First-principles data

With WC, we obtain for hexagonal ordered LaAs$_{0.5}$Sb$_{0.5}$ (11$\bar{2}$0) (P6$_3$/mmc) (11.0 Å thick film) a DOS within ~0.2 eV of E$_F$ of 0.361 states/eV per atom. With HISS, we obtain for a S-for-Br substitution in Br₂Cl₂Pt (P-1, No. 2) (on 1 of 14 sublattice sites) a calculated widest DOS gap near the Fermi level E$_F$ of 2.061 eV, a calculated energy separation between the highest filled and lowest empty states of 2.061 eV, a total spin moment m$_s$ of the cell of 1 Bohr magnetons and a largest on-site spin moment of 0.688 Bohr magnetons. With EAM (force field), we obtain for tetragonal NiFe$_8$ (I4/mmm) a Voigt–Reuss–Hill shear modulus of 82.14 GPa, a VRH-averaged elastic modulus E of 216.5 GPa, an elastic constant C$_{11}$ of 236.3 GPa, an elastic constant C$_{12}$ of 174.2 GPa, an elastic constant C$_{13}$ of 174.7 GPa and an elastic constant C$_{33}$ of 267.5 GPa. Calculations on rhombohedral Fe$_2$LaSi (11$\bar{2}$0) (R$\bar{3}$m) (6.1 Å thick film) with r2SCAN+rVV10 yield an E$_{vac}$ − E$_F$ of 3.74 eV.